* Ti2Se3 [P21/m], neutral Se vacancy (3-fold site), 30-atom cell, Se-rich: mBEEF (remark: doubtful: it includes the strain energy of another functional's geometry) E_f 3.1 eV
* Ta4Mo2RuCo [R-3m], neutral molybdenum-on-tantalum antisite defect (next to 3 Co, 4 Mo and 1 Ru), relative to the pure elements, supercell of 32 atoms: GGA-PBEsol E_f 0.7 eV
* Ga5AlN5P [Cm], neutral phosphorus-on-nitrogen antisite defect (site 5 of 5), relative to the pure elements, supercell of 36 atoms: HSE (remark: doubtful: it includes the strain energy of another functional's geometry) E_f 2.1 eV
* RhPtPdSn [Pmmm], neutral tin vacancy, relative to the pure elements, supercell of 32 atoms: vdW-DF-C09 (remark: doubtful: it includes the strain energy of another functional's geometry) E_f 4.0 eV